DFT results

At the PET-OMat-S (machine-learned potential) level, CaMg2Ag2 (I4/mmm) shows a frequency of the lowest Γ-point optical mode (negative values denote imaginary frequencies) of 74.23 cm^-1.
According to PET-OMat-S (machine-learned potential), VRuPtAu (Pmmm, No. 47) has a volume of 15 Å3/atom.
At the rVV10 level, Ca2SnI6 (C2/m, No. 12) (remark: without LO-TO splitting) shows a maximum zone-center phonon frequency (no LO-TO splitting) of 197 cm^-1.
According to r²SCAN+rVV10, Sc3FeO (Pm-3m, No. 221) ((111) in-plane biaxial strain of -0.5%) has a volume of 16 Å3/atom.
At the PBEsol level, CsRbZnTe (F-43m, No. 216) (remark: without LO-TO splitting) shows a maximum zone-center phonon frequency (no LO-TO splitting) of 82 cm^-1.
According to OFR2, WTaSi2C4 (P3m1, No. 156) has a DOS near EF (about ±0.2 eV) of 0.335 states/eV per atom.
At the PBEsol level, KY2NbO6 (C2/m, No. 12) shows a frequency of the lowest Γ-point optical mode (negative values denote imaginary frequencies) of 97.87 cm^-1, an orientationally averaged electronic relative permittivity εr,∞ of 4.149 and an isotropically averaged refractive index n(λ → ∞) of 2.037.
At the HSE06 level, Fe3NiB2 (Fmm2, No. 42) shows a formation energy from the elements of -0.2 eV per atom.
At the HSE06 level, SrPtO3 (Imma, No. 74) ((100) in-plane biaxial strain of -1%) shows a frequency of the lowest Γ-point optical mode (negative values denote imaginary frequencies) of 88.16 cm^-1.
At the HSE06 level, Au3Al (P4/mmm, No. 123) shows a frequency of the lowest Γ-point optical mode (negative values denote imaginary frequencies) of 35.35 cm^-1.
According to r²SCAN+D3(BJ), AcLuO2Se (C2/m) (remark: doubtful: it includes the strain energy of another functional's geometry) has a formation energy from the elements of -3.3 eV per atom.
According to r²SCAN+D3(BJ)-ATM, Mg2VI6 (P-31m, No. 162) has a volume of 34 Å3/atom.
According to PBEsol, LiTiRhGe (F-43m, No. 216) has a G_VRH of 78.03 GPa, a Young's modulus (Voigt–Reuss–Hill average) of 200.8 GPa, a c11 of 212.7 GPa, a c12 of 128.6 GPa and a c44 of 117.9 GPa.
At the r²SCAN+D3(BJ) level, ScIn3Se6 (R3m, No. 160) shows a hole conductivity effective mass (directional harmonic mean) of 0.626 m0.
According to HISS, AlB2P2Sb (P3m1, No. 156) (remark: without LO-TO splitting) has a maximum zone-center phonon frequency (no LO-TO splitting) of 744 cm^-1.
At the LDA level, NaIn2GaCl4 (P2/m, No. 10) shows a formation energy from the elements of -1.1 eV per atom.